{"compound": "CuPbCeO4", "space_group": "I4mm", "method": "SevenNet-0 (machine-learned potential)", "lowest optical phonon at the zone centre (negative if imaginary) [cm⁻¹]": 60.54}